Calculated properties

Au at a Σ = 7 (321)[-111] symmetric tilt boundary in BCC Mo (one solute atom per 0.93 nm²) was studied in r²SCAN (remark: this method missed its lab check), where its segregation energy from a substitutional site in bulk Mo (negative if bound) (most stable site) equals -1.05 eV.
Within r²SCAN, the H-O pair (interstitial H and O off-centre on a vacant Ni site) in cubic nickel monoaluminide (NiAl) (Pm-3m) (CsCl type structure, 108-site supercell, 2.47 Å apart, sharing 2 host neighbours, H beside 2 Ni and 2 Al, O beside 4 Al and 1 Ni) (remark: not checked against measurements; the lone H has another site of nearly the same energy; may include binding to the vacancy beside O) is found to have a binding energy (positive if they attract) of 0.116 eV.
an individual S atom on an uncovered ZrN(100) substrate was studied in rev-vdW-DF2 (remark: not checked against measurements; the program warned about an electronic state), where its adsorption energy from the free atom (negative if bound) equals -4.793 eV.
Pd_i in α-germanium selenide was studied in r²SCAN+rVV10 (remark: the spin is unsure; a lower state may be missing), where its unpaired electrons (charge +2) equals 0.0, its unpaired electrons (charge +1) equals 1, its unpaired electrons (charge 0) equals 0.0 and its local moment on the Pd atom (charge +1, in its PAW sphere) equals 0.20 μB.
The reaction NH2(surface) + 1/2 Br2(g) → Br(surface) + 1/2 N2(g) + H2(g) on GaN (10-10) slab with every top Ga bonded to one NH2 and every top N to one H, after swapping 1.0 NH2/nm² for Br (0.99 nm² cell) was studied in rev-vdW-DF2//r²SCAN+rVV10 (remark: not checked against measurements), where its mean reaction energy (from zero up to this coverage) equals -0.74 eV.
Rh on Mg's site in MgO (Fm-3m) (charge +2, spin 1/2, about D4h symmetry, nucleus: O with 6 Mg at 2.09 to 2.13 Å, 3.62 Å from the atom with the most spin, mean of 8 alike) was studied in r²SCAN on HSE06 geometries (remark: in a test radical the isotropic part was over 25% off the all-electron value), where its isotropic ¹⁷O hyperfine coupling a equals -0.86 MHz and its axial ¹⁷O hyperfine coupling b (A∥ = a + 2b) equals -0.86 MHz.
a substitutional fluorine impurity (F_O) in an amorphous oxide of Ga and Zn in the atomic ratio 1:2 (at an O site originally bonded to Ga at 1.85 Å, Zn at 2.01 Å, Zn at 2.01 Å, Zn at 2.10 Å) was studied in r²SCAN (remark: a learned potential made the glass; not checked against measurements; one site in one model; may include the glass's own relaxation), where its transition level below conduction band (+1/-1) equals -0.27 eV.
the reactant complex of the gas-phase protolysis Ir(CH3O)F5 + CH3OH → Ir(CH3O)2F4 + HF (quartet) was studied in PBE0-D3(BJ)//ωB97X-D3(BJ) (remark: not checked against measurements; strong spin-orbit coupling is left out), where its enthalpy at 298 K relative to the separated reactants equals -13.3 kJ/mol.